Simulation summary

PET-MAD-S 1.6 (machine-learned potential) run on ordered Ta1.6Nb0.4C (P-1), V_Ta^{0} defect (site 2 of 4), relative to the pure elements, supercell of 30 atoms finished: formation energy E_f = 4.95 eV
LDA run on ordered Mg0.5Cd0.5Te (Pmn21), Mg_Cd^{0} defect, relative to the pure elements, supercell of 32 atoms (remark: doubtful: it includes the strain energy of another functional's geometry) finished: formation energy E_f = -0.90 eV
r2SCAN+D3(BJ) run on Mg2Cd3Zn3S8 (Pm), F_i^{0} defect, relative to the pure elements, supercell of 32 atoms finished: formation energy E_f = -2.32 eV
MACE-MPA-0 (machine-learned potential) run on Y8SiSe3S4 (R-3m), V_S^{0} defect (site 1 of 2), relative to the pure elements, supercell of 32 atoms finished: formation energy E_f = 3.98 eV
AM05 run on Mg3BN3 (P4/mmm), B_i^{0} defect, relative to the pure elements, supercell of 56 atoms (remark: doubtful: it includes the strain energy of another functional's geometry) finished: formation energy E_f = 1.44 eV
HSE06 run on SrFeO2Cl (C2/m), neutral O vacancy (3-fold site), 30-atom cell, from the pure elements (remark: not the ground state; doubtful: it includes the strain energy of another functional's geometry) finished: formation energy E_f = 3.65 eV
HSE06 run on UOSe (P4/nmm), neutral Li interstitial, 24-atom cell, from the pure elements (remark: doubtful: it includes the strain energy of another functional's geometry) finished: formation energy E_f = -0.32 eV
PBEsol run on Pd3NiSe6 (R3), V_Pd^{0} defect (site 3 of 3), relative to the pure elements, supercell of 30 atoms finished: formation energy E_f = 1.31 eV
r2SCAN+rVV10 run on CaCu3S3 (R-3), V_S^{0} defect, relative to the pure elements, supercell of 28 atoms (remark: doubtful: it includes the strain energy of another functional's geometry) finished: formation energy E_f = 2.24 eV
r2SCAN+SOC run on Cu2GeSe3 (P31m), neutral Cu vacancy (site 2 of 2), 36-atom cell, from the pure elements (remark: doubtful: it includes the strain energy of another functional's geometry) finished: formation energy E_f = 0.33 eV
PBEsol run on YPt3P (Pm), V_Pt^{0} defect (9-fold site), relative to the pure elements, supercell of 30 atoms finished: formation energy E_f = 1.79 eV
r2SCAN+SOC run on Ba2Ca4Bi3F2 (I4/mmm), H_i^{0} defect, relative to the pure elements, supercell of 33 atoms (remark: doubtful: it includes the strain energy of another functional's geometry) finished: formation energy E_f = -1.12 eV
HSE06 run on Ag7Sn (Fm-3m), V_Ag^{0} defect (next to 10 Ag and 2 Sn), in the silver-rich limit, using a cell of 32 atoms (remark: doubtful: it includes the strain energy of another functional's geometry) finished: formation energy E_f = 0.70 eV
MS-B86bl run on CaHf3N4 (P63/mmc), neutral Hf interstitial, 48-atom cell, from the pure elements (remark: doubtful: it includes the strain energy of another functional's geometry) finished: formation energy E_f = 7.95 eV
r2SCAN+SOC run on Hf5TiCN5 (Pm), V_N^{0} defect (site 3 of 5), relative to the pure elements, supercell of 24 atoms (remark: doubtful: it includes the strain energy of another functional's geometry) finished: formation energy E_f = 3.35 eV
r2SCAN+rVV10 run on Pt2Pd9Ag (P4/mmm), Ag_Pd^{0} defect (site 4 of 4), relative to the pure elements, supercell of 24 atoms finished: formation energy E_f = -0.07 eV
r2SCAN run on IrIn5 (Pmma), V_In^{0} defect (site 3 of 4), in the indium-rich limit, using a cell of 24 atoms finished: formation energy E_f = 0.80 eV
SCAN run on CsAgSe4 (P212121), V_Se^{0} defect (next to 1 Ag and 1 Se), relative to the pure elements, supercell of 24 atoms (remark: doubtful: it includes the strain energy of another functional's geometry) finished: formation energy E_f = 0.62 eV
HSE06 run on TaW4MoN6 (P-6m2), C_i^{0} defect, relative to the pure elements, supercell of 48 atoms (remark: doubtful: it includes the strain energy of another functional's geometry) finished: formation energy E_f = 1.00 eV
LDA run on Sc4H11F (Cm), V_Sc^{0} defect (next to 11 H), relative to the pure elements, supercell of 32 atoms (remark: doubtful: it includes the strain energy of another functional's geometry) finished: formation energy E_f = 5.36 eV
r2SCAN run on Ga7PAs6 (R3m), Ga_As^{0} defect (site 6 of 6), relative to the pure elements, supercell of 42 atoms (remark: doubtful) finished: formation energy E_f = 2.32 eV
MACE-MPA-0 (machine-learned potential) run on Mn5B2Ge (Fmmm), neutral Ge vacancy, 32-atom cell, from the pure elements finished: formation energy E_f = 1.79 eV
HSE06 run on Mg2Cr3GaS8 (R-3m), Mg_Cr^{0} defect, relative to the pure elements, supercell of 28 atoms (remark: not the ground state; doubtful: it includes the strain energy of another functional's geometry) finished: formation energy E_f = 1.16 eV
r2SCAN run on HfRhNiSn (F-43m), Rh_Hf^{0} defect, relative to the pure elements, supercell of 32 atoms finished: formation energy E_f = 2.05 eV
r2SCAN+D3(BJ)+SOC run on CaPd2Ag4 (I4/mmm), neutral Pd-on-Ag antisite, 28-atom cell, from the pure elements (remark: doubtful: it includes the strain energy of another functional's geometry) finished: formation energy E_f = -0.27 eV
r2SCAN+D3(BJ)-ATM run on Pt3Cu (Cmmm), neutral Pt vacancy (next to 4 Cu and 8 Pt), 32-atom cell, Pt-rich finished: formation energy E_f = 1.57 eV
LDA run on ordered Pt3Ge1.5Si0.5 (C2/m), Ge_Pt^{0} defect (next to 3 Ge, 5 Pt and 2 Si), relative to the pure elements, supercell of 30 atoms (remark: doubtful: it includes the strain energy of another functional's geometry) finished: formation energy E_f = 1.41 eV
r2SCAN+SOC run on Pt11In5 (P2/m), Pt_In^{0} defect (next to 12 Pt), in the platinum-rich limit, using a cell of 32 atoms (remark: doubtful: it includes the strain energy of another functional's geometry) finished: formation energy E_f = 0.75 eV
r2SCAN run on Ca2RuPt3Si4 (P-4m2), Pt_Si^{0} defect (site 2 of 3), relative to the pure elements, supercell of 30 atoms finished: formation energy E_f = 0.77 eV
HSE06 run on cubic K2IrBr6, V_Ir^{0} defect, relative to the pure elements, supercell of 36 atoms (remark: doubtful: it includes the strain energy of another functional's geometry) finished: formation energy E_f = 6.52 eV
PBEsol run on Y4ScS5 (I4/mmm), V_S^{0} defect (next to 1 Sc and 5 Y), relative to the pure elements, supercell of 50 atoms finished: formation energy E_f = 4.13 eV
PBEsol run on VFe2Ni (P4/mmm), neutral Ni vacancy, 32-atom cell, from the pure elements (remark: doubtful) finished: formation energy E_f = 2.50 eV